{"formula": "zinc-blende GaAs", "sg": "F-43m", "case": "interstitial Cu, charge +1, no free-carrier scattering, 1e20 defects/cm³", "xc": "HSE06 (partly with r²SCAN force constants) + T-matrix and Boltzmann transport", "remark": "the same calculation in r2SCAN missed its lab check on dopants that give free carriers; the defect's scattering is probably a little low; rough, as it relaxed to another structure than r2SCAN's; that move may be an artifact of one k-point", "κ_L (300 K, boundary MFP 20 nm) [W/m-K]": 5.55, "κ_L (300 K, boundary MFP 100 nm) [W/m-K]": 10.3, "κ_L (300 K, boundary MFP 1000 nm) [W/m-K]": 16.3}
{"formula": "β-Ga2O3", "sg": "C2/m", "case": "substitutional Cl impurity at the O site, threefold (two octahedral Ga neighbors) O site, charge +1, no free-carrier scattering, 1e20 defects/cm³, averaged over directions", "xc": "r²SCAN + T-matrix and Boltzmann transport", "remark": "this method missed its lab check on dopants that give free carriers; the defect's scattering is probably a little low", "phonon thermal conductivity at 300 K with defect-induced force-constant changes but no mass difference [W/m-K]": 16.9}
{"formula": "3C-SiC", "sg": "F-43m", "case": "substitutional F impurity at the C site, charge +1, F relaxed off the site, no free-carrier scattering, 1e20 defects/cm³", "xc": "r²SCAN + T-matrix and Boltzmann transport", "remark": "this method missed its lab check on dopants that give free carriers; may not be converged in the phonon mesh; its structure depends on the supercell's size", "lattice thermal conductivity at 300 K with defect scattering from the mass difference only [W/m-K]": 487}
{"formula": "B4 ZnO", "case": "interstitial H atom, charge +1, no free-carrier scattering, averaged over directions", "xc": "HSE06 (partly with r²SCAN force constants) + T-matrix and Boltzmann transport", "remark": "the same calculation in r2SCAN missed its lab check on dopants that give free carriers; the defect's scattering is probably a little low; rough, as an atom is too loosely held to be harmonic", "κ_ph (T = 300 K, n_def = 1 × 10¹⁷ cm⁻³) [W/m-K]": 54.0, "lattice thermal conductivity κ_L (300 K, 1e18 defects/cm³) [W/m-K]": 53.1, "κ_ph (T = 300 K, n_def = 1 × 10¹⁹ cm⁻³) [W/m-K]": 47.5, "lattice thermal conductivity (LTC) with 1 × 10^20 defects/cm^3 at T = 300 K [W/m-K]": 31.5, "lattice part of the thermal conductivity at 300 K with 1 × 10²¹ defects per cm³ [W/m-K]": 13.5}
{"formula": "MgO", "sg": "Fm-3m", "case": "substitutional Sb impurity at the Mg site, charge +3, no free-carrier scattering", "xc": "r²SCAN + T-matrix and Boltzmann transport", "remark": "this method missed its lab check on dopants that give free carriers; the defect's scattering is probably a little low", "κ_ph (T = 300 K, n_def = 1 × 10¹⁷ cm⁻³) [W/m-K]": 53.7, "lattice thermal conductivity κ_L (300 K, 1e18 defects/cm³) [W/m-K]": 53.4, "κ_ph (T = 300 K, n_def = 1 × 10¹⁹ cm⁻³) [W/m-K]": 50.7, "lattice thermal conductivity (LTC) with 1 × 10^20 defects/cm^3 at T = 300 K [W/m-K]": 36.2, "lattice part of the thermal conductivity at 300 K with 1 × 10²¹ defects per cm³ [W/m-K]": 14.8}
{"formula": "wurtzite AlN", "sg": "P6_3mc", "case": "substitutional C impurity at the N site, neutral, 1 unpaired electron, 1e20 defects/cm³, averaged over directions", "xc": "PBEsol (partly with r²SCAN force constants) + T-matrix and Boltzmann transport", "remark": "the same calculation in r2SCAN missed its lab check; leaves out scattering by the defect's spin or reorientation; from a small supercell, whose images affect the defect strongly; rough, as a distortion around the defect is nearly unstable; the force constants are rough; sensitive to a small gap between the defect's levels", "lattice thermal conductivity at 300 K with defect scattering from the mass difference only [W/m-K]": 312, "phonon thermal conductivity at 300 K with defect-induced force-constant changes but no mass difference [W/m-K]": 97.8}
{"formula": "diamond cubic Si", "case": "substitutional Ta, neutral, 1 unpaired electron, 1e20 defects/cm³", "xc": "r²SCAN + T-matrix and Boltzmann transport", "remark": "this method missed its lab check; leaves out scattering by the defect's spin or reorientation; rough, as its electronic state depends on the k-points; sensitive to a small gap between the defect's levels", "κ_L (300 K, boundary MFP 20 nm) [W/m-K]": 12.3, "κ_L (300 K, boundary MFP 100 nm) [W/m-K]": 21.6, "κ_L (300 K, boundary MFP 1000 nm) [W/m-K]": 29.4}
{"formula": "ZnInGaO4", "sg": "R3m", "case": "Sb on Zn's site, ordered model, charge +1, no free-carrier scattering, 1e20 defects/cm³, averaged over directions", "xc": "HSE06 (partly with r²SCAN force constants) + T-matrix and Boltzmann transport", "remark": "the same calculation in r2SCAN missed its lab check on dopants that give free carriers; the defect's scattering is probably a little low; the real, disordered material conducts heat much less well", "κ_L (300 K, boundary MFP 20 nm) [W/m-K]": 4.68, "κ_L (300 K, boundary MFP 100 nm) [W/m-K]": 6.78, "κ_L (300 K, boundary MFP 1000 nm) [W/m-K]": 9.05}
{"formula": "cubic InP", "sg": "F-43m", "case": "substitutional O impurity at the P site, neutral, 1 unpaired electron, 1e20 defects/cm³", "xc": "r²SCAN + T-matrix and Boltzmann transport", "remark": "this method missed its lab check; leaves out scattering by the defect's spin or reorientation", "κ_L (300 K, boundary MFP 20 nm) [W/m-K]": 4.46, "κ_L (300 K, boundary MFP 100 nm) [W/m-K]": 11.2, "κ_L (300 K, boundary MFP 1000 nm) [W/m-K]": 25.4}
{"formula": "C", "sg": "Fd-3m", "case": "Mg on C's site, charge -2, no free-carrier scattering, 1e20 defects/cm³", "xc": "HSE06 (partly with r²SCAN force constants) + T-matrix and Boltzmann transport", "remark": "the same calculation in r2SCAN missed its lab check on dopants that give free carriers; from a small supercell, whose images affect the defect strongly", "κ_L (300 K, boundary MFP 20 nm) [W/m-K]": 61.8, "κ_L (300 K, boundary MFP 100 nm) [W/m-K]": 161, "κ_L (300 K, boundary MFP 1000 nm) [W/m-K]": 323}
{"formula": "baddeleyite-type HfO2", "case": "substitutional Y impurity at the Hf site, charge -1, no free-carrier scattering, averaged over directions", "xc": "PBEsol (partly with r²SCAN force constants) + T-matrix and Boltzmann transport", "remark": "the same calculation in r2SCAN missed its lab check on dopants that give free carriers; the defect's scattering is probably a little low; the host's anharmonic force constants fit less well than usual", "κ_ph (T = 300 K, n_def = 1 × 10¹⁷ cm⁻³) [W/m-K]": 13.1, "lattice thermal conductivity κ_L (300 K, 1e18 defects/cm³) [W/m-K]": 13.1, "κ_ph (T = 300 K, n_def = 1 × 10¹⁹ cm⁻³) [W/m-K]": 13.0, "lattice thermal conductivity (LTC) with 1 × 10^20 defects/cm^3 at T = 300 K [W/m-K]": 12.3, "lattice part of the thermal conductivity at 300 K with 1 × 10²¹ defects per cm³ [W/m-K]": 9.00}
{"formula": "cubic GaSb", "case": "substitutional Al impurity at the Ga site, neutral, 1e20 defects/cm³", "xc": "HSE06 (partly with r²SCAN force constants) + T-matrix and Boltzmann transport", "remark": "the same calculation in r2SCAN missed its lab check", "lattice thermal conductivity at 300 K with defect scattering from the mass difference only [W/m-K]": 37.1, "phonon thermal conductivity at 300 K with defect-induced force-constant changes but no mass difference [W/m-K]": 40.2}